Computed values

HSE06 (partly with r2SCAN force constants) + T-matrix and Boltzmann transport run on indium gallium zinc oxide in R3m, rhombohedral, bromine dopant on an oxygen site (Br(O)), ordered model, O site with 1 Ga and 3 Zn neighbors, q = +1, defect density 1e20 cm⁻³, without phonon-carrier scattering, isotropic average (remark: the same calculation in r2SCAN missed its lab check on dopants that give free carriers; the defect's scattering is probably a little low; the real, disordered material conducts heat much less well) finished: lattice thermal conductivity at 300 K (free paths limited by boundaries to 20 nm) = 4.91 W/(m K), lattice thermal conductivity at 300 K (free paths limited by boundaries to 100 nm) = 7.95 W/(m K), lattice thermal conductivity at 300 K (free paths limited by boundaries to 1000 nm) = 12.8 W/(m K)